{"formula": "bond cleavage in gaseous OsO₄⁻ yielding OsO₃⁻ and a neutral O atom", "xc": "ωB97M-V//ωB97X-D3(BJ)", "remark": "not checked against measurements; unsure, as CCSD(T) disagrees", "fragmentation energy at 0 K [eV]": 4.01}
{"formula": "bond cleavage in gaseous CrOBr₂⁻ yielding CrBr₂⁻ and a neutral O atom", "xc": "ωB97M-V//ωB97X-D3(BJ)", "remark": "not checked against measurements; unsure, as CCSD(T) disagrees", "fragmentation energy at 0 K [eV]": 4.77}
{"formula": "the gas-phase dissociation Ge(CH2tBu)Cl3⁻ → Ge(CH2tBu)Cl2⁻ + Cl", "xc": "ωB97M-V//ωB97X-D3(BJ)", "remark": "not checked against measurements", "fragmentation energy at 0 K [eV]": 2.33}
{"formula": "the gas-phase dissociation HNEtMe⁺ → NHEt⁺ (rearranged) + CH3", "case": "parent molecule: ethylmethylamine", "xc": "ωB97M-V//ωB97X-D3(BJ)", "remark": "not checked against measurements", "fragmentation energy at 0 K [eV]": 0.66}
{"formula": "gas-phase dissociation ZrCp2Cl⁻ → ZrCpCl⁻ + Cp", "xc": "ωB97M-V//ωB97X-D3(BJ)", "remark": "not checked against measurements; a ground state's spin is unsure", "fragmentation energy at 0 K [eV]": 4.36}
{"formula": "the gas-phase dissociation NiFCl⁻ → NiF + Cl⁻", "xc": "ωB97M-V//ωB97X-D3(BJ)", "remark": "not checked against measurements", "fragmentation energy at 0 K [eV]": 3.13}
{"formula": "gas-phase dissociation SiCpMe2⁺ → SiCpMe + CH3⁺", "xc": "ωB97M-V//ωB97X-D3(BJ)", "remark": "not checked against measurements", "fragmentation energy at 0 K [eV]": 6.39}
{"formula": "the gas-phase dissociation SMe⁻ → CH3⁻ + S", "case": "parent molecule: methanethiyl radical", "xc": "ωB97M-V//ωB97X-D3(BJ)", "remark": "not checked against measurements", "fragmentation energy at 0 K [eV]": 4.92}
{"formula": "the gas-phase dissociation ZrF3Cl⁻ → ZrF2Cl + F⁻", "xc": "ωB97M-V//ωB97X-D3(BJ)", "remark": "not checked against measurements", "fragmentation energy at 0 K [eV]": 4.16}
{"formula": "gas-phase dissociation SiCpCl2⁻ → SiCl2 + Cp⁻", "xc": "ωB97M-V//ωB97X-D3(BJ)", "remark": "not checked against measurements", "fragmentation energy at 0 K [eV]": 2.07}
{"formula": "the gas-phase dissociation TaF5(PH3)⁺ (in loosely held pieces) → TaF5 + PH3⁺", "xc": "ωB97M-V//ωB97X-D3(BJ)", "remark": "not checked against measurements", "fragmentation energy at 0 K [eV]": 0.56}
{"formula": "gas-phase dissociation Mo(NtBu)2(NH2)2⁻ → Mo(NtBu)2(NH2)⁻ + NH2", "xc": "ωB97M-V//ωB97X-D3(BJ)", "remark": "not checked against measurements", "fragmentation energy at 0 K [eV]": 2.78}
{"formula": "gas-phase dissociation C5F10O⁺ → CF3C(O)C(CF3)2⁺ (as loosely held pieces) + F", "case": "parent molecule: perfluoro(3-methyl-2-butanone)", "xc": "ωB97M-V//ωB97X-D3(BJ)", "remark": "not checked against measurements", "fragmentation energy at 0 K [eV]": 0.99}
{"formula": "the gas-phase dissociation Ga(tBu)2⁻ → Ga(tBu) + tBu⁻", "xc": "ωB97M-V//ωB97X-D3(BJ)", "remark": "not checked against measurements", "fragmentation energy at 0 K [eV]": 2.28}
{"formula": "gas-phase dissociation AlMe2(iBu)⁺ → AlMe2⁺ + iBu", "xc": "ωB97M-V//ωB97X-D3(BJ)", "remark": "not checked against measurements", "fragmentation energy at 0 K [eV]": 1.25}
{"formula": "dissociation of MoSF₂⁻ into MoSF and F⁻ in the gas phase", "xc": "ωB97M-V//ωB97X-D3(BJ)", "remark": "not checked against measurements", "fragmentation energy at 0 K [eV]": 4.19}